Fe2 Pd1 Sn1 (P3m1) by DFT (r2SCAN) (remark: the magnetic order is undecided) => maximum magnetic moment on an individual atom 3.09 μ_B, saturation magnetisation μ_0M_s 0.99 T, absolute DOS spin polarization at E_F 31 %, energetic preference for ferromagnetism over the lowest-lying alternative ordering 0.0 meV per magnetic atom
Sc3Co8Ni12P6 (Fm-3m) by DFT (r2SCAN) => rigidity modulus 83 GPa, Young's modulus (Y) 219 GPa